First-principles data

| Compound | Space group | Method | Mean interband ε2 from 800 to 2500 nm |
|---|---|---|---|
| Ni2HfSi | P63/mmc | r²SCAN | 22 |
| BaPd3Si | Imma, #74 | r²SCAN | 18 |
| Ti5Ge2Sb2 | Cmce | r²SCAN | 36 |
| Y6ZnTe3Se2 | C2/m, #12 | r2SCAN+rVV10 | 15 |
| TiCoPdSn | I-4m2, #119 | r²SCAN | 29 |
| Ti8Ga4CN3 | P-3m1, #164 | r²SCAN | 30 |
| Sc6GeAs5 | C2/m | r²SCAN | 18 |
| BaRuRhAs2 | I-4m2, #119 | r²SCAN | 12 |